{"formula": "elementary step SiH3SiH2* + * → SiH3* + SiH2* on Ru(0001)", "xc": "harmonic transition-state theory on r2SCAN+rVV10//rev-vdW-DF2", "remark": "the same calculation in rev-vdW-DF2 missed its lab check on barriers; an adsorbate has partly split", "200 °C forward rate constant, log10(k/s⁻¹)": 9.0, "300 °C forward rate constant, log10(k/s⁻¹)": 9.7, "400 °C forward rate constant, log10(k/s⁻¹)": 10.1}
{"formula": "the reaction Zn(acac)* → Zn* + acac* on Cu(111)", "case": "acac: acetylacetonate", "xc": "harmonic transition-state theory on r2SCAN+rVV10//rev-vdW-DF2", "remark": "the same calculation in rev-vdW-DF2 missed its lab check on barriers", "200 °C forward rate constant, log10(k/s⁻¹)": 3.3, "300 °C forward rate constant, log10(k/s⁻¹)": 5.0, "400 °C forward rate constant, log10(k/s⁻¹)": 6.2, "log10 of the site-normalized backward rate constant in s⁻¹ at unit coverages, 300 °C": 11.4}
{"formula": "the reaction ring-C6* → chain-C6* on Si-terminated PtSi(011) (axes b < a < c)", "case": "chain-C6: a chain of bare carbon atoms, ring-C6: a ring of bare carbon atoms", "xc": "harmonic transition-state theory on optB88-vdW//rev-vdW-DF2", "remark": "the same calculation in rev-vdW-DF2 missed its lab check on barriers; the surface itself rearranges", "200 °C forward rate constant, log10(k/s⁻¹)": 9.9, "300 °C forward rate constant, log10(k/s⁻¹)": 10.5, "400 °C forward rate constant, log10(k/s⁻¹)": 10.9, "log10 kr (s⁻¹) for the reverse reaction at 300 °C": -1.8}
{"formula": "the reaction cyclo[CH(CH2CH3)CH2CH2CH2CH2CH2]* → cyclo[C(CH2CH3)CH2CH2CH2CH2CH2]* + H* on Mo(110)", "xc": "harmonic transition-state theory on RPBE//rev-vdW-DF2", "remark": "the reactant is unbound in this method, so this means little", "200 °C forward rate constant, log10(k/s⁻¹)": -1.8, "300 °C forward rate constant, log10(k/s⁻¹)": 0.6, "400 °C forward rate constant, log10(k/s⁻¹)": 2.3}